Calculated properties

Crystal	Symmetry	System	Functional	Remark	Result
Hf3GaO	No. 63	-	SOGGA	-	density of states within about 0.4 eV of the Fermi level 0.498 states/eV per atom
Mg4La2PtCu	No. 38	-	OFR2	-	density of states within about 0.4 eV of the Fermi level 0.585 states/eV per atom
ScHf2Al3	No. 74	-	optB88-vdW	-	density of states within about 0.4 eV of the Fermi level 0.771 states/eV per atom
Zr3In2Al	No. 123	neutral hydrogen at an interstitial site, supercell of 24 atoms	WC	-	density of states within about 0.4 eV of the Fermi level 0.668 states/eV per atom
Mg3La2YZn6In3	F222	-	r²SCAN	-	density of states within about 0.4 eV of the Fermi level 0.476 states/eV per atom; energy of mixing from MgLaZn2In and MgYZn2In in the F222 structure 2.880 meV/atom
BaAuIn2Si	No. 107	neutral missing barium atom, supercell of 25 atoms	r²SCAN	-	density of states within about 0.4 eV of the Fermi level 0.366 states/eV per atom
CeIrAlH2	No. 194	neutral carbon at an interstitial site, supercell of 30 atoms	PBEsol	-	density of states within about 0.4 eV of the Fermi level 1.430 states/eV per atom; spin polarisation near the Fermi level 21.33 %; largest spin moment on one atom 0.276 μB
Fe5Co3B8	No. 8	molybdenum dopant on an iron site (site 2 of 4), on 1 of 10 sublattice sites	HSE06	-	density of states within about 0.4 eV of the Fermi level 0.240 states/eV per atom; spin polarisation near the Fermi level -22.54 %; net spin moment of the cell 26.86 μB; largest spin moment on one atom 2.718 μB
KV3Sb5	No. 191	-	r2SCAN+SOC	-	density of states within about 0.4 eV of the Fermi level 0.569 states/eV per atom
Cu2GeS3	No. 44	lead dopant on a germanium site, on 1 of 5 sublattice sites	optB88-vdW	-	density of states within about 0.4 eV of the Fermi level 0.289 states/eV per atom
TaV5Ni2	No. 115	-	HSE06	-	density of states within about 0.4 eV of the Fermi level 0.841 states/eV per atom
Zr3AlN	No. 63	hafnium dopant on a zirconium site (14-fold site), doped with 8.33% hafnium	rev-vdW-DF2	-	density of states within about 0.4 eV of the Fermi level 0.618 states/eV per atom
ordered W0.625Mo0.375	No. 25	neutral missing tungsten atom (site 1 of 5), supercell of 32 atoms	PBEsol	-	density of states within about 0.4 eV of the Fermi level 0.550 states/eV per atom
Yb9Si14Ge	No. 146	-	HSE06	-	density of states within about 0.4 eV of the Fermi level 0.379 states/eV per atom
NbW4CN4	No. 156	arsenic dopant on a nitrogen site (site 2 of 4), on 1 of 16 sublattice sites	r2SCAN+D3(BJ)-ATM	-	density of states within about 0.4 eV of the Fermi level 0.285 states/eV per atom
Ti3Si2Ge4	C2	-	r²SCAN	-	density of states within about 0.4 eV of the Fermi level 0.407 states/eV per atom; energy of mixing from TiSi2 and TiGe2 in the P6222 structure 20.55 meV/atom
TaNb3V2C3	No. 156	-	v2-sregTM	-	density of states within about 0.4 eV of the Fermi level 0.507 states/eV per atom
PtPdAgGa	No. 99	neutral platinum on the palladium site, supercell of 32 atoms	MS-PBEl	-	density of states within about 0.4 eV of the Fermi level 0.258 states/eV per atom
Cs2NaVI6	No. 164	neutral native cesium interstitial, supercell of 30 atoms	r²SCAN	doubtful: the cells may be in different spin or electronic states, so their differences needn't come from the stated change	density of states within about 0.4 eV of the Fermi level 0.178 states/eV per atom
SrLaIr	No. 156	yttrium dopant on a lanthanum site, on 1 of 9 sublattice sites	HSEsol	-	density of states within about 0.4 eV of the Fermi level 0.395 states/eV per atom
Hf4CuZn	No. 124	neutral missing copper atom, supercell of 24 atoms	PBEsol	-	density of states within about 0.4 eV of the Fermi level 1.056 states/eV per atom
SrRuAlO6	P312	-	PBEsol	doubtful: the moment doesn't fit the electron count, so bands are partly filled on this k-mesh	density of states within about 0.4 eV of the Fermi level 0.460 states/eV per atom; spin polarisation near the Fermi level 31.01 %; largest spin moment on one atom 0.484 μB
Si7C3	No. 119	neutral missing silicon atom (site 3 of 4), supercell of 50 atoms	mBEEF	-	density of states within about 0.4 eV of the Fermi level 0.052 states/eV per atom
Nb3Te2	I4/mmm	-	LDA	-	density of states within about 0.4 eV of the Fermi level 0.579 states/eV per atom
Zr2ZnPd8Ag	No. 107	far configuration	r²SCAN	-	density of states within about 0.4 eV of the Fermi level 0.198 states/eV per atom
Ge6Si5C3	No. 8	-	HISS	-	density of states within about 0.4 eV of the Fermi level 0.010 states/eV per atom
Rh2Pd	No. 164	silver dopant on a palladium site, on 1 of 9 sublattice sites	LDA	-	density of states within about 0.4 eV of the Fermi level 1.575 states/eV per atom
Hf4FeSi	P4/mcc	-	PBEsol	-	density of states within about 0.4 eV of the Fermi level 1.080 states/eV per atom
Zr5Ga2C3	C2/m	-	SG4	-	density of states within about 0.4 eV of the Fermi level 0.337 states/eV per atom
Ca6AuZn5	No. 12	magnesium dopant on a zinc site (next to 8 Ca), on 1 of 15 sublattice sites	HSE12s	-	density of states within about 0.4 eV of the Fermi level 0.567 states/eV per atom
Hf4ZrS8Te2	P3m1	-	HSE06+D3(BJ)	-	density of states within about 0.4 eV of the Fermi level 0.171 states/eV per atom
Hf3Si	No. 139	neutral missing hafnium atom (site 1 of 2), supercell of 36 atoms	r²SCAN	-	density of states within about 0.4 eV of the Fermi level 0.750 states/eV per atom